Ru3IrGa4 (Im-3m); DFT (PBEsol); cell volume per atom 13.4 Å³ per atom
monoclinic In2NbO8Ta (P2, monoclinic); DFT (PBEsol); mean high-frequency relative permittivity 5.149; long-wavelength index of refraction (isotropic average) 2.269